Q: What does GGA-PBEsol give for the band of the rock of CH3 bonded to C (mixed with the C-C stretch of CH3 bonded to C; rock of CH3 bonded to N; the lower in wavenumber of 2 such; 3 modes per cell) at the reacting site after the step Hf(NEtMe)4 → Hf(NEtMe)3* + NEtMe* on bare Si(100), with buckled dimers (p(2×2)) (1.2 nm² cell) (remark: not checked against measurements; the product may have lower forms; rough, from few k-points)?
A: The infrared intensity per cell, sum of the two in-plane polarizations is 22 km/mol.

Q: What does GGA-PBEsol give for the band of the Si-N stretch of NH2 bonded to Hf and Si (one mode per cell) at the reacting site before the step N-Hf(NH2)(NEtMe)2* + NH3 → N-Hf(NH2)2(NEtMe)* + HNEtMe (earlier: Hf(NEtMe)4 binds at N-H and loses NEtMe as HNEtMe, then NH3 replaces the grafted group's NEtMe with NH2, releasing HNEtMe) on β-Si3N4(0001) with 6.0 NH2 and 6.0 NH per nm² (1.5 nm² cell) (remark: not checked against measurements; rough, from few k-points)?
A: The infrared intensity per cell, sum of the two in-plane polarizations is 4.5 km/mol.

Q: What does rev-vdW-DF2 give for the band of the C-H stretch of CH2 bonded to two C (mixed with the symmetric C-H stretch of CH2 bonded to two C; one mode per cell) at the reacting site after the step O-H* + Ir(MeCp)(chd) → O-Ir(chd)* + MeCpH (chd = 1,3-cyclohexadiene) on α-cristobalite SiO2(101) with 4.9 single silanols per nm² (1.6 nm² cell) (remark: not checked against measurements; the product may have lower forms)?
A: The absolute IR intensity A per cell (E-field perpendicular to the surface) is 4.2 km/mol.

Task: estimate the GGA-PBEsol result for the band of the bend of OH bonded to two Al and Hf (mixed with the bend of OH bonded to two Al; the higher in wavenumber of 2 such; one mode per cell) at the reacting site before the step O-H* + (O)2HfCl2* → (O)3HfCl* + HCl (earlier: HfCl4 binds at O-H and loses Cl as HCl, then the grafted group loses Cl as HCl to another O-H) on (0001)-oriented α-Al$_{2}$O$_{3}$ with a hydroxylated surface (15.3 bridging OH sites/nm²) (1.4 nm² per periodic cell) (remark: not checked against measurements).
Answer: absolute IR intensity A per cell (E-field perpendicular to the surface) 1.1 km/mol

Q: What does GGA-PBEsol give for the band of the twist of CH2 bonded to two C (mixed with the bend of CH bonded to two C and Ru; wag of CH2 bonded to C and Ir; the lower in wavenumber of 2 such; one mode per cell) at the reacting site after the step Ru(EtCp)2 → C14H17Ru* + H* (Ru(EtCp)2 dissociates at a C-H bond of an ethyl's CH3) on pristine Ir(111) slab (1.0 nm² per periodic cell) (remark: not checked against measurements; the product may have lower forms)?
A: The absolute IR intensity A per cell (E-field perpendicular to the surface) is 0.9 km/mol.

Task: estimate the HSE06-D3(BJ) result for the band of the antisymmetric N-C stretch of CH3 bonded to N (the highest in wavenumber of 3 such; one mode per cell) at the reacting site after the step Hf(NMe2)4 → Hf(NMe2)3* + NMe2* on bare AlN(10-10) (0.9 nm² cell) (remark: not checked against measurements; this method's intensities are noisy here, and weak ones by twofold or more; the product may have lower forms).
Answer: absolute IR intensity A per cell (E-field perpendicular to the surface) 7.5 km/mol

Q: What does GGA-PBEsol give for the band of the rock of CH3 bonded to C (mixed with the skeletal bend at CH bonded to two C and N; the 7th highest in wavenumber of 8 such; one mode per cell) at the reacting site after the step SiH3(NiPr2) → SiH3* + NiPr2* on bare Mo(110) (1.1 nm² cell) (remark: not checked against measurements; the product may have lower forms)?
A: The absolute IR intensity A per cell (E-field perpendicular to the surface) is 0.9 km/mol.

Q: What does rev-vdW-DF2 give for the band of the C-H stretch of CH2 bonded to three Ru (the higher in wavenumber of 2 such; one mode per cell) at the reacting site after the step Me* → CH2* + H* (earlier: Me is adsorbed alone) on pristine Ru(0001) slab (1.0 nm² per periodic cell) (remark: not checked against measurements; the product may have lower forms)?
A: The absolute IR intensity A per cell (E-field perpendicular to the surface) is 0.9 km/mol.

Task: estimate the GGA-PBEsol result for the band of the bend of OH bonded to Ga and In (the lower in wavenumber of 2 such; one mode per cell) at the reacting site before the step O-GaMe2* + H2O → O-GaMe(OH)* + CH4 (earlier: GaMe3 binds at O-H and loses Me as CH4) on amorphous InGaZnO4 with 6.9 OH per nm² (1.2 nm² cell) (remark: not checked against measurements; one small patch, and a learned potential made the glass; noisy force constants; rough, from few k-points).
Answer: infrared intensity per cell, sum of the two in-plane polarizations 49 km/mol

Task: estimate the r2SCAN+rVV10 result for the band of the O-H stretch of hydrogen-bonded OH bonded to two Hf (2 modes per cell) at the reacting site before the step O-H* + MoF6 → O-MoF5* + HF on hydroxylated m-HfO$_{2}$($\bar{1}$11) with 2.3 terminal and 2.3 bridging OH groups per nm² (1.3 nm² per periodic cell) (remark: not checked against measurements; other bonds also changed, which the equation doesn't show).
Answer: absolute IR intensity A per cell (E-field perpendicular to the surface) 75 km/mol

Q: What does GGA-PBEsol give for the band of the antisymmetric C-H stretch of CH3 bonded to Si (6 modes per cell) at the reacting site after the step SiMe3(NMe2) → SiMe3* + NMe2* on unpassivated Ge(100) reconstructed into asymmetric dimers with p(2×2) periodicity (1.3 nm² per periodic cell) (remark: not checked against measurements; the product may have lower forms)?
A: The absolute IR intensity A per cell (E-field perpendicular to the surface) is 6.3 km/mol.

Task: estimate the GGA-PBEsol result for the band of the umbrella of CH3 bonded to N (one mode per cell) at the reacting site before the step SiMe3* → SiMe2* + Me* (earlier: SiMe3(NMe2) dissociates at its bond to NMe2) on pristine Al(111) slab (1.1 nm² per periodic cell) (remark: not checked against measurements).
Answer: absolute IR intensity A per cell (E-field perpendicular to the surface) 0.0 km/mol